DFT results

Within a mean-field microkinetic model on optB88-vdW//rev-vdW-DF2 (worse than guessing on published processes), thermal atomic layer deposition of Mo on Mo(110) from MoO₂F₂ and N₂H₄, with MoO₂F₂ dosed first (doses: 10 Pa for 2 s then 100 Pa for 10 s, with 5 s purges) (remark: this model missed its lab check; saturation is unsure, as dense layers rebuild the surface; no growth of Mo, with solid MoN favoured; that may be false, as this functional puts deposition too far uphill) is found to have a net Mo growth per cycle (200 °C) of 0.00 atoms/nm², a net Mo growth per cycle (300 °C) of 0.00 atoms/nm² and a net Mo growth per cycle (400 °C) of 0.00 atoms/nm².
Within ωB97M-V without VV10//ωB97X-D3(BJ), gaseous MoH (name: molybdenum monohydride) is found to have a dipole moment of 2.98 D.
a single ruthenium adatom on W(110) whose surface layer is a quarter Cr was studied in DFT (PBEsol) (remark: the added element's arrangement is assumed), where its distance to the nearest Cr atom (at its lowest site) equals 2.19 Å, its height above the clean surface's outermost atom (at its lowest site) equals 1.62 Å, its Bader charge (at its lowest site) equals -0.60 e and its magnitude of its Hirshfeld spin moment (at its lowest site) equals 0.00 μB.
Within HSE06 on r²SCAN geometries, an O atom (bonded to 4 In at 2.05 to 2.52 Å) in InGaZnO₄ (amorphous, low density, 4.75 g/cm³) (pristine, quenched model 1) (remark: such values missed their lab check; a learned potential made the glass; the sign means little, as η is near 1) is found to have a quadrupole coupling C_Q of ¹⁷O of -2.02 MHz.
The reaction O-H* + Hf(MeCp)2Me(OMe) → O-Hf(MeCp)2(OMe)* + CH4 (Hf(MeCp)2Me(OMe) = methoxo(methyl)bis(methylcyclopentadienyl)hafnium) on methylated amorphous SiO2 (a model of SiOCH), with 2.8 Si-CH3 and 1.4 OH per nm² (1.45 nm² cell) was studied in rev-vdW-DF2//r²SCAN+rVV10 (remark: r2SCAN+rVV10 missed its lab check on barriers; one patch of a glass that a learned potential made; the slab may have a lower form), where its activation barrier (from the adsorbed state) equals 0.85 eV and its transition-state energy (relative to the separated reactants) equals -0.14 eV.
Within LC-ωPBE-D3(BJ)/SMD//B3LYP-D4, the breaking of the Ti-O bond in a cluster model of TiO₂, Ti(OH)₂F-OTi(OH)₃, on reaction with OH⁻ in the aqueous phase (hydrolysis in 1 M etchant with 3 extra explicit solvent waters) (remark: this method missed its lab check; the change with temperature is unreliable; the metal has fewer neighbors than in many solids, so may react far more easily than its film; the metal may hold too few waters; ωB97M-V's barriers on metals are below measured ones; forms with a further bridge, which can be much lower, were left out) is found to have a log10 of the Eyring rate per bond in s⁻¹ (80 °C, 1 mol/L of etchant) of 6.6.
Randomly placed Zr vacancies in Al3Zr [I4/mmm] (D023 structure, 2.9 per 100 lattice sites, or 12% of the Zr sites) was studied in DFT (PBEsol), where its density of states at the Fermi level equals 0.28 states/(eV atom).
P42/nmc HfO₂ containing 6.25 cation% Al, 6.25 cation% Y and compensating vacancies on 3.12% of O sites (zero stress, one Hf₂₈Al₂Y₂O₆₂ special quasirandom structure (SQS)) was studied in DFT (LDA) (remark: the same calculation in r2SCAN+rVV10 missed its lab check; the tetragonal cell is distorted, and is tetragonal only on average), where its mean static permittivity (at fixed strain) equals 27.2, its lowest principal static permittivity (at fixed strain) equals 23.3, its middle principal static permittivity (at fixed strain) equals 25.5 and its highest principal static permittivity (at fixed strain) equals 32.6.
Within DFT (r2SCAN), an In atom (neighbours O at 2.07, 2.08 and 2.12 Å; H at 1.76 Å; nearest metal Ga at 3.28 Å; 1.76 Å from the defect) at an O vacancy holding two H (charge +2; as one H on metal and a hydroxyl; the missing O was bonded to 2 In and 1 Ga; nearest metals In at 2.1 Å, In at 2.4 Å, Ga at 2.4 Å, Ga at 3.2 Å and Zn at 3.5 Å) in non-crystalline In–Ga–Zn oxide with [In]:[Ga]:[Zn] = 3:1:2 (remark: not checked against measurements; a learned potential made the glass; without the cell's charged background, about 0.2 eV higher per unit of positive charge; with the core hole its sign may differ) is found to have an initial-state In 1s binding-energy shift (relative to its element's mean in the defect-free film) of 0.57 eV and an initial-state In 1s binding-energy shift (relative to the same atom without the defect) of 0.43 eV.
Within r²SCAN+rVV10, the reaction Mo(CO)6 → Mo(CO)5* + CO on amorphous HfO₂ with 6.7×10¹⁴ OH/cm² (A = 1.19 nm² per cell) (remark: one patch of a glass that a learned potential made) is found to have a Mo-O distance at the transition state (a bond that the reaction forms) of 2.86 Å, a Mo-C distance at the transition state (a bond that the reaction breaks) of 2.66 Å, a lower bound on the transition state's imaginary frequency of 140 cm-1 and a zero-point correction to the transition-state energy (relative to the separated reactants) of -0.01 eV.
Si-doped polar orthorhombic ZrO₂ (Pca2₁) with Si on 3.12% of cation sites (no applied stress, one quasirandom Zr₃₁SiO₆₄ supercell, single-domain homogeneous reversal by way of the T phase (P4_2/nmc)) was studied in DFT (LDA) (remark: not checked against measurements), where its switching barrier equals 16.1 meV per formula unit, its energy of the reversed state relative to the start, with the dopants left in place equals 0.2 meV per formula unit and its spontaneous polarization (half the charge switched along c) equals 51.3 μC/cm².
Within ωB97X-D3(BJ), gaseous PF4 (name: phosphorus tetrafluoride) is found to have a Hirshfeld charge on the P atom of 0.51 e, a least positive Hirshfeld charge on one F atom of -0.15 e, a most positive Hirshfeld charge on one F atom of -0.11 e, a Hirshfeld spin population on the P atom of 0.61, a lowest Hirshfeld spin population on one F atom of 0.03 and a highest Hirshfeld spin population on one F atom of 0.16.
the reaction HCOOH* → CHOH* + O* on Ru(0001) precovered with 5.9 CO per nm² (1.02 nm² cell) was studied in r²SCAN+rVV10//rev-vdW-DF2 (remark: not checked against measurements; an adsorbed state may be short-lived), where its reaction energy (each species adsorbed separately) equals -0.55 eV.
Within rev-vdW-DF2//r²SCAN+rVV10, O adsorbed on clean TiN(100), coverage 16.8 nm⁻² (surface area of 0.71 nm² per cell) (remark: a rebuilt layer, which a real surface needn't reach; the slab may be too thin) is found to have a work function of 4.75 eV and a change in work function from the unmodified surface of 1.56 eV.
RuO4 adsorbed on a full inhibitor layer of pyrrole (bound by pyrrole → C4H4N* + ½ H2; 4.0 per nm²), less one molecule per cell, on clean copper (111) surface (A = 1.48 nm² per cell) was studied in transition-state theory on r²SCAN+rVV10 (remark: not checked against measurements; with estimated vibrations), where its Arrhenius activation energy of molecular desorption (250 °C) equals 3.54 eV, its log10 of the prefactor of molecular desorption in s⁻¹ (250 °C) equals 17.0, its log10 of the rate constant of molecular desorption in s⁻¹ (150 °C) equals -25.1, its log10 of the rate constant of molecular desorption in s⁻¹ (250 °C) equals -17.1 and its log10 of the rate constant of molecular desorption in s⁻¹ (350 °C) equals -11.6.
wz-GaN with a cation-site Gd concentration of 50% (zero stress, single Ga₂₄Gd₂₄N₄₈ SQS, homogeneous polarization switching via the nonpolar h-BN-like phase) was studied in HSE06 on r²SCAN+rVV10 geometries (remark: 4f levels left out), where its computed band gap (at the transition state) equals 2.0 eV.